Simulation summary

Crystal & Case & Functional & Remark & d(Ge_attacked–Ge_leaving) [Å] & Ge–O distance (attacked atom to the molecule's O) [Å] & Separation between the incoming molecule's O and the transferred H [Å] & Distance between the leaving Ge and the transferred H [Å] \\
\hline
GeSe glass & reaction Ge-Ge + H2O → Ge-OH + H-Ge of one molecule with one Ge-Ge bond, IS with molecule adjacent, typical 2.56 Å Ge–Ge bond with attacked Ge (1 Se, 2 Ge) and leaving Ge (1 Se, 3 Ge, angles to the bond 98°, 128°, 132°) & r2SCAN+rVV10 & a learned potential made the glass; other bonds change too & 2.56 & 3.89 & 1.00 & 4.17 \\